First-principles data

Si on C's site near the interface of SiO2 on 4H-SiC(11-20), 3.8 Å into the 4H-SiC from interface 1, at a site bonded to 4 Si
functional: HSE06
remark: one site in one model; one charge is only metastable; this method missed its lab check
transition level above valence band of 4H-SiC (+2/+1): -0.17 eV
transition level below conduction band of 4H-SiC (+2/+1): 3.31 eV
transition level above valence band of amorphous SiO2 (+2/+1): 2.22 eV
transition level below conduction band of amorphous SiO2 (+2/+1): 5.25 eV

interstitial C atom close to the interface between Al2O3 and 4H-SiC(0001), 3.1 Å into the amorphous Al2O3 from interface 1, the Si face, (0001), of 4H-SiC against Al2O3, bonded to 1 Al + 2 O at charge +2, bonded to 4 Al at charge -4
functional: r2SCAN
remark: one site in one model; a metastable level in HSE06; the same calculation in HSE06 missed its lab check
transition level above valence band of 4H-SiC (0/-1): 1.34 eV